formula & theory & remark & length of the breaking Rh-C bond in the transition state [Å] & transition-state C–O distance for the bond being formed [Å] & magnitude of the imaginary frequency at the transition state in the rigid-slab approximation [cm-1] & Bader charge on the adsorbate in the transition state (net) [e] & ZPE difference between transition state and initial state [eV] \\
\hline
reaction Rh(EtCp)* + O* → Rh* + cyclo[C(CH2CH3)CH(O)CHCHCH]* on Rh(100) & rev-vdW-DF2 & the saddle is only one stage's, and another may be higher; DFT didn't follow the whole path & 2.08 & 2.01 & 367 & -0.49 & -0.03 \\